Calculated properties

Within DFT (r2SCAN), Sn₂(PO₄)Cl (Ama2) is found to have a shear modulus of 20.3 GPa, a Young's modulus of 50.9 GPa, a Poisson ratio of 0.25, a density of 4.28 g/cm³, a hydrostatic bulk modulus of 31.2 GPa and a universal anisotropy index of 0.71. Within DFT (r2SCAN), Zn2InRuO6 (C2/c) is found to have an electron mass (along b) of 4.5 m_e, an electron mass (at 14° from [101]) of 4.7 m_e and an electron mass (at 17° from [10−1]) of 15 m_e. Ba₄RhAsI₂ (P2/m) was studied in r2SCAN+rVV10, where its hole mass (along b) equals 1.2 m_e, its hole mass (at 16° from c) equals 6.2 m_e and its hole mass (at 16° from the normal to the bc plane) equals 9.9 m_e. Mg₅Au₂In₂ (Cmce) was studied in DFT (r2SCAN), where its permittivity at 633 nm (ε1) equals -26 and its permittivity at 633 nm (ε2) equals 18. Fe₂BeP (Fm3̄m) was studied in DFT (r2SCAN), where its colour CIELAB (L*) equals 77, its colour CIELAB (a*) equals -8, its colour CIELAB (b*) equals 0.00 and its colour CIELAB (C*) equals 8. MnIrGa (P-62m) was studied in DFT (r2SCAN), where its resistivity times mean free path along worst axis equals 34.0 ×10⁻¹⁶ Ω m². DyRuGa₃ (Pm3̄m) was studied in DFT (r2SCAN), where its states at the Fermi level equals 0.33 per eV per atom. SrCuIn₄ (Cmcm) was studied in DFT (r2SCAN), where its elastic constant (C44) equals 21.7 GPa, its elastic constant (C55) equals 37.9 GPa and its elastic constant (C66) equals 21.4 GPa.